compound & case & method & remark & result \\
\hline
baddeleyite-type HfO$_{2}$ & complex formed by an oxygen vacancy and a substitutional sulfur impurity at the oxygen site ($\mathrm{V_{O}}$–$\mathrm{S_{O}}$), on the O site with 3 Hf neighbours at a mean 2.08 Å and the O site with 3 Hf neighbours at a mean 2.08 Å, net spin 0 μB at charge 0 and 1 μB at charge -1, in a metastable form at charge 0 & HISS & one charge is never the lowest (negative U); such barriers missed their lab check, and real ones can be far lower & classical capture barrier from the configuration-coordinate curves (electron capture at charge 0) 0.04 eV; Marcus capture barrier (electron capture at charge 0) 0.04 eV \\
amorphous Al$_{3}$O$_{3}$N network & reaction Al-O + H2 → Al-H + H-O of one molecule with one Al-O bond, at one 1.84 Å bond picked as typical, with the attacked Al bonded to 3 O and 1 N, and the leaving O to 3 Al at angles of 112° and 141° to the bond & r2SCAN+rVV10 & this method missed its lab check on reaction energies; a learned potential made the glass; other bonds change too; the search is unsure in glasses with a metal; the molecule falls apart with no barrier & free energy of reaction (each gas at 1 bar, 25 °C) 2.50 eV; free energy of reaction (each gas at 1 bar, 400 °C) 3.02 eV; free energy of reaction (each gas at 1 bar, 900 °C) 3.73 eV \\
a single Fe adatom at a close-packed step of Pt(100) & - & r2SCAN+rVV10 & this method missed its lab check on metal adatoms; the program warned about an electronic state & adsorption energy at the step's foot, from the free atom (negative if bound) -5.705 eV \\
a-In-Ga-O (cation ratio In:Ga = 2:1) & O atom (bonded to 2 In and 2 Ga; 3.12 Å from the defect) at an O vacancy (charge 0; the missing O was bonded to 2 In and 2 Ga; nearest metals In at 1.7 Å, Ga at 1.7 Å, In at 2.1 Å, Ga at 2.9 Å and Ga at 3.6 Å) & r2SCAN & not checked against measurements; a learned potential made the glass; includes a lasting rearrangement of the glass; with the core hole its sign may differ & initial-state O 1s binding-energy shift (relative to its element's mean in the defect-free film) 0.69 eV; initial-state O 1s binding-energy shift (relative to the same atom without the defect) -0.09 eV \\